Simulation summary

the gas-phase reaction WF6 + Si(OH)(OSiH3)3 → W(OSi(OSiH3)3)F5 + HF, second reactant: a molecular model of a lone silanol; surface modeled: silica / PW6B95-D3(BJ)//ωB97X-D3(BJ) (remark: not checked against measurements) / heat of reaction ΔH at 298 K -23.6 kJ/mol
the gas-phase reaction Zr(CH3O)(MeCp)2(CH3) → Zr(HCHO)(MeCp)2 + CH4 / optB88-vdW//PBE0-D3(BJ) (remark: not checked against measurements) / ΔH_rxn at 298 K 80.2 kJ/mol
gas-phase protolysis Si(CH3)3(N(CH3)2) + HCOOH → Si(CH3)3(OCHO) + HN(CH3)2 / CCSD(T)//ωB97X-D3(BJ) / heat of reaction ΔH at 298 K -49.6 kJ/mol
the gas-phase reaction Al(CH3)3 + SiF(OH)(OSiH3)2 → Al(OSiF(OSiH3)2)(CH3)2 + CH4, second reactant: a molecular model of a silanol beside a fluoride; surface modeled: silica / r2SCAN-D4//ωB97X-D3(BJ) (remark: not checked against measurements; the new group bends back onto the metal, which a surface may not allow) / heat of reaction ΔH at 298 K -185.8 kJ/mol
gas-phase reaction cyclo[C(CH(CH3)2)CH2CH2CH(CH3)CH2CH] → cyclo[C(CH(CH3)2)CH2CH2CH(CH3)CHCH] + H / r2SCAN-D4//PBE0-D3(BJ) (remark: not checked against measurements) / ΔH_rxn at 298 K 320.8 kJ/mol
gas-phase reaction Ir(acac)(CO)2 + NH3 → Ir(NH2)(CO)2 + Hacac, acac: acetylacetonato / ωB97M(2)//PBE0-D3(BJ) (remark: not checked against measurements) / heat of reaction at 298 K (ΔH, negative if exothermic) 145.4 kJ/mol
gas-phase reaction IrH(CO)4 → Ir(CO)4 + H / r2SCAN-D4//PBE0-D3(BJ) (remark: not checked against measurements) / ΔH_rxn at 298 K 296.7 kJ/mol
gas-phase F/N(CH3)2 exchange between MoF6 and Al(N(CH3)2)3 yielding Mo(N(CH3)2)F5 and Al(N(CH3)2)2F / ωB97M-V//ωB97X-D3(BJ) (remark: not checked against measurements) / heat of reaction ΔH at 298 K -113.6 kJ/mol / Δ_rG(100 °C, 1 bar) -132.8 kJ/mol / Δ_rG(200 °C, 1 bar) -137.1 kJ/mol / Δ_rG(300 °C, 1 bar) -141.2 kJ/mol / Δ_rG(400 °C, 1 bar) -145.3 kJ/mol
gas-phase reaction CH3CH(CH3)NCHCH3 → CH3CHCH2 + CH3CHNH / optB88-vdW//PBE0-D3(BJ) (remark: not checked against measurements) / ΔH_rxn at 298 K 87.7 kJ/mol
gas-phase reaction BCl3 + H2S → BCl2(SH) + HCl / ωB97M-V//PBE0-D3(BJ) (remark: not checked against measurements) / heat of reaction at 298 K (ΔH, negative if exothermic) 8.3 kJ/mol / ΔG_r at 298 K and 1 bar 8 kJ/mol / ΔG_r at 500 K and 1 bar 7 kJ/mol / ΔG_r at 700 K and 1 bar 6 kJ/mol
gas-phase reaction AsH2(tBu) + H2O → AsH2(OH) + isobutane / ωB97M-V//PBE0-D3(BJ) (remark: not checked against measurements) / heat of reaction at 298 K (ΔH, negative if exothermic) 5.3 kJ/mol / ΔG_r at 298 K and 1 bar 2 kJ/mol / ΔG_r at 500 K and 1 bar 0.0 kJ/mol / ΔG_r at 700 K and 1 bar -1 kJ/mol
gas-phase reaction SnH3(SH) → SnH2 + H2S / ωB97M(2)//PBE0-D3(BJ) (remark: not checked against measurements) / heat of reaction at 298 K (ΔH, negative if exothermic) 132.3 kJ/mol
gas-phase reaction IrHF2 → IrF + HF / CCSD(T)//PBE0-D3(BJ) (remark: not checked against measurements; spin-orbit coupling is treated only roughly; the program warned about an electronic state) / heat of reaction at 298 K (ΔH, negative if exothermic) 238.7 kJ/mol
the gas-phase protolysis Si(CH3)4 + HCl → SiCl(CH3)3 + CH4 / r2SCAN-D4//ωB97X-D3(BJ) / heat of reaction ΔH at 298 K -117.5 kJ/mol
gas-phase protolysis MoOCl4 + (CH3)3CNH2 → MoO((CH3)3CNH)Cl3 + HCl / ωB97M-V//ωB97X-D3(BJ) (remark: this method missed its lab check on transition metals' reaction enthalpies) / heat of reaction ΔH at 298 K -37.5 kJ/mol / Δ_rG(100 °C, 1 bar) -25.7 kJ/mol / Δ_rG(200 °C, 1 bar) -22.1 kJ/mol / Δ_rG(300 °C, 1 bar) -18.6 kJ/mol / Δ_rG(400 °C, 1 bar) -15.1 kJ/mol
the gas-phase ligand exchange Al(C2H5)3 + Si2H6 → AlH(C2H5)2 + CH3CH2SiH2SiH3 / r2SCAN-D4//ωB97X-D3(BJ) (remark: not checked against measurements) / heat of reaction ΔH at 298 K -1.3 kJ/mol
the gas-phase reaction AlH2(CH3) → AlH2 + CH3 / CCSD(T)//PBE0-D3(BJ) (remark: not checked against measurements) / ΔH_rxn at 298 K 341.9 kJ/mol
gas-phase reaction Hf(CH3)2Cp2 + cyclo[OSiH2OSiH2OSiH2] → Hf(OSiH2OSiH2OSiH2CH3)(CH3)Cp2, second reactant: a molecular model of a siloxane ring of three Si; surface modeled: silica / PBE0-D3(BJ)//ωB97X-D3(BJ) (remark: not checked against measurements) / heat of reaction ΔH at 298 K -112.3 kJ/mol
gas-phase ligand-exchange reaction MoO2F2 + AlCl3 → MoO2ClF + AlCl2F / r2SCAN-D4//ωB97X-D3(BJ) (remark: not checked against measurements) / heat of reaction ΔH at 298 K -22.4 kJ/mol
gas-phase reaction Zn(C2H5)(dmap) → Zn(C2H5)(CH3) + CH3N(CH3)CH2CHO, dmap: 1-dimethylamino-2-propoxide / optB88-vdW//PBE0-D3(BJ) (remark: not checked against measurements) / ΔH_rxn at 298 K 143.5 kJ/mol
gas-phase ligand-exchange reaction SiH3N(CH3)2 + SiH2I2 → SiH3I + SiH2IN(CH3)2 / PBE0-D3(BJ)//ωB97X-D3(BJ) (remark: not checked against measurements) / heat of reaction ΔH at 298 K -23.6 kJ/mol
gas-phase reaction Ir(EtCp)(cod) + HF → IrF(cod) + EtCpH, cod: 1,5-cyclooctadiene / ωB97M(2)//PBE0-D3(BJ) (remark: not checked against measurements) / heat of reaction at 298 K (ΔH, negative if exothermic) 216.8 kJ/mol
gas-phase reaction MoCp(allyl)(CO)2 + H2 → MoCpH(CO)2 + propene / ωB97M(2)//PBE0-D3(BJ) (remark: not checked against measurements; a ground state's spin is unsure) / heat of reaction at 298 K (ΔH, negative if exothermic) 151.8 kJ/mol
vapor-phase conversion of Ru(CO)3 into RuH(NH2)(CO)3 via NH3 oxidative addition / PBE0-D3(BJ)//ωB97X-D3(BJ) (remark: the same calculation in ωB97M-V missed its lab check on transition metals' reaction enthalpies) / heat of reaction ΔH at 298 K -115.9 kJ/mol
vapor-phase conversion of Pt(PF3)3 into PtH(OH)(PF3)3 via H2O oxidative addition / ωB97M-V//ωB97X-D3(BJ) (remark: this method missed its lab check on transition metals' reaction enthalpies; a species has a lower, rearranged form) / heat of reaction ΔH at 298 K 94.3 kJ/mol / Δ_rG(100 °C, 1 bar) 146.8 kJ/mol / Δ_rG(200 °C, 1 bar) 161.2 kJ/mol / Δ_rG(300 °C, 1 bar) 175.5 kJ/mol / Δ_rG(400 °C, 1 bar) 189.6 kJ/mol
gas-phase reaction CH3C(CH2)OH → CH2CCH2 + H2O / ωB97M-V//PBE0-D3(BJ) (remark: not checked against measurements) / ΔH_rxn at 298 K 119.5 kJ/mol
TiF4 + HCOOH → Ti(HCOO)F3 + HF (gas-phase protonolysis) / ωB97M-V//ωB97X-D3(BJ) (remark: this method missed its lab check on transition metals' reaction enthalpies) / heat of reaction ΔH at 298 K 38.4 kJ/mol / Δ_rG(100 °C, 1 bar) 42.6 kJ/mol / Δ_rG(200 °C, 1 bar) 43.8 kJ/mol / Δ_rG(300 °C, 1 bar) 44.9 kJ/mol / Δ_rG(400 °C, 1 bar) 45.9 kJ/mol
gas-phase reaction Sn(OtBu)4 + HF → SnF(OtBu)3 + tBuOH / PBE0-D3(BJ) (remark: not checked against measurements) / heat of reaction at 298 K (ΔH, negative if exothermic) -23.8 kJ/mol / entropy of reaction at 298 K and 1 bar 53 J/(mol K)
gas-phase reaction Al(CH3)3 + SiH(OSiH3)3 → Al(Si(OSiH3)3)(CH3)2 + CH4, second reactant: a molecular model of a hydride; surface modeled: silica / r2SCAN-D4//ωB97X-D3(BJ) (remark: not checked against measurements; the new group bends back onto the metal, which a surface may not allow) / heat of reaction ΔH at 298 K 4.1 kJ/mol
gas-phase oxidative addition Rh(MeCp) + Si2H6 → Rh(MeCp)(SiH3)2 / CCSD(T)//ωB97X-D3(BJ) (remark: the same calculation in ωB97M-V missed its lab check on transition metals' reaction enthalpies) / heat of reaction ΔH at 298 K -242.4 kJ/mol
gas-phase reaction Al(CH3CH(CH2)CH3)2F → AlH(CH3CH(CH2)CH3)F + CH3C(CH2)CH3 / ωB97M-V//PBE0-D3(BJ) (remark: this method missed its lab check) / ΔH_rxn at 298 K 107.9 kJ/mol
gas-phase reaction Al(N(CH3)2)2(Me-amd) → Al(CH3NCH2)(N(CH3)2)(Me-amd) + H, Me-amd: N,N'-dimethylacetamidinate / RPBE//PBE0-D3(BJ) (remark: not checked against measurements) / ΔH_rxn at 298 K 340.7 kJ/mol